DFT results

Crystal & Symmetry & Case & Theory & Remark & Largest lasting moment of a d shell in the paramagnet [μB] & Largest instantaneous moment of a d shell [μB] \\
\hline
FeInB$_2$O$_6$ & R$\bar{3}$ & Hg dopant on an In site, 1 out of 7 & PBEsol+DMFT & not the ground state & 4.734 & 4.758 \\
VSe & Cmcm & - & PBEsol+DMFT & - & 2.896 & 3.046 \\
PtPd$_3$Fe$_{12}$ & Im$\bar{3}$m & - & PBEsol+DMFT & - & 2.090 & 2.536 \\
MnIrPtGa & I-4m2 & Co substituting for Ir, 1 in 8 & PBEsol+DMFT & - & 3.613 & 3.769 \\